Simulation summary

## neighborite (sodium magnesium fluoride), (001) face, 5.4 Å film
HSE06@PBE results
ionization energy: 9.6 eV

## MoSeTe (C2/m), sheet, 1 layer
PBE+D3(BJ) results
ionization energy: 5.0 eV

## In2SeS (R3m), sheet, 4 layers
PBE+D3(BJ) results
remark: doubtful
ionization energy: 5.9 eV

## Cd3 S1 Se1 Te1(100) surface (Imm2, #44), 8.9 Å film
LAK results
ionization energy: 5.7 eV

## InGaZnO4 (R3m), (11-20) surface, 8.3 Å film
PBE+D3(BJ) results
ionization energy: 6.0 eV

## Ga4TeSe2S (P2/m), sheet, 2 layers
PBE+D4 results
ionization energy: 5.2 eV

## Bi1 Ta1 Te4(100) surface (Pmn2₁, #31), 5.8 Å film
PW91 results
ionization energy: 4.7 eV

## Na3PN2O6 (Imm2), (010) surface, 10.5 Å film
DFT (PBEsol) results
ionization energy: 5.3 eV

## Bi1 Ge1 Sb1 Te4 (R3m, #160), sheet, 1 layer
HSE06@PBE results
remark: doubtful
ionization energy: 4.8 eV

## vacancy-ordered double perovskite cesium tin(IV) chloride(111) surface, 18.6 Å film
DFT (PBE) results
ionization energy: 6.8 eV

## ordered Ga₀.₅Al₀.₅N(11-20) surface (R-3m, #166), 8.8 Å film
PBE+D3(BJ) results
ionization energy: 4.7 eV

## Janus SnSSe (P3m1), sheet, 2 layers
DFT (r2SCAN) results
remark: doubtful
ionization energy: 6.2 eV

## ordered Ga₀.₈Al₀.₂Sb(100) surface (Imm2, #44), 4.4 Å film
DFT (PBE) results
ionization energy: 4.9 eV

## Mo2S3Se (P21/m), sheet, 1 layer
rev-vdW-DF2 results
remark: doubtful
ionization energy: 5.8 eV

## boron phosphide, (110) film, about 10 Å thick, with As for the outermost P
HSE06@PBE results
ionization energy: 5.6 eV

## Se1 Te1 W1 (Pnma, #62), sheet, 2 layers
HSE06@PBE results
ionization energy: 4.8 eV